Simulation summary

| Compound | Space group | Functional | Enthalpy of formation [eV atom⁻¹] |
|---|---|---|---|
| Mn3VF8 | Cmmm | r2SCAN+U | -2.96 |